Calculated properties

1. In3Ga2Sn2 (space group C2/m), (110) surface, 9.1 Å film: DFT-HSE06 theoretical Eg 0.0 eV
2. Zn3MgS4 (space group I-42m), substitutional Cl on the S site (ClS), 1-in-16 replacement: DFT-HSE06 theoretical energy gap between occupied and unoccupied states 0.000 eV
3. Ca3SiO (space group Imma), substitutional As on the O site (AsO), 1-in-6 replacement: DFT-PBEsol substitutional energy 6.6 eV
4. Ag3Zr2 (space group I4/mmm): DFT-PBEsol (remark: without LO-TO splitting) highest-frequency Γ mode without LO–TO splitting 218 cm⁻¹
5. Pd6VTa (space group P4/mmm): DFT-r2SCAN (remark: doubtful: the average over energy may be far from the value at the Fermi level itself, and can even change the other way) spin polarisation of the electronic states near the Fermi level 83.84 %
6. AgCu4NiIr (space group Cm): DFT-HSE06 average DOS within approximately ±0.4 eV of the Fermi level 0.395 states/eV per atom, enthalpy of mixing ΔH_mix from the Cm end members IrNiCu5 and IrNiAg5 43.91 meV/atom
7. Zr2HfSe3Te3 (space group P3m1): r2SCAN+D3(BJ) a 3.856 Å, unit cell dimension c 19.57 Å
8. CuV3 (space group Cmmm), (010) slab, film 3.9 angstroms in thickness: PET-MAD-S 1.6 (machine-learned potential) surface energy σ 2.4 J/m^2
9. Al2In3AsSb4 (space group I-4m2), (100) slab, film 4.5 angstroms in thickness: DFT-PBEsol electron affinity 4.3 eV
10. In5PAs4 (space group Imm2), (100) slab, film 6.4 angstroms in thickness: DFT-r2SCAN surface energy σ 0.6 J/m^2
11. RuMgCa2O6 (space group C2/m): DFT-r2SCAN a 9.356 Å, unit cell dimension b 5.442 Å, unit cell dimension c 5.477 Å
12. AgAu5Sc6, (010) surface slab, ~7 Å slab cut parallel to {110} of the cubic parent structure, with Pd occupying the outermost Au sites: DFT-PBEsol (remark: doubtful) average DOS within approximately ±0.2 eV of the Fermi level 0.651 states/eV per atom
13. Sr6S5Se (space group C2/m), (010) slab, film 6.4 angstroms in thickness: v2-sregTM theoretical smallest direct gap 1.375 eV
14. pyrite-type GeN2: DFT-HSE06 mean atomic volume 8 Å3/atom
15. Sc3RuAg2 (space group P4/mmm), (110) surface, 9.2 Å film: AM05 (remark: doubtful: it includes the strain energy of another functional's geometry) surface energy σ 1.6 J/m^2
16. Ti3Al4C6 (space group R-3m), neutral Al-on-Ti antisite defect (AlTi) (site 1 of 2), 52-atom simulation cell: DFT-r2SCAN average DOS within approximately ±0.4 eV of the Fermi level 0.167 states/eV per atom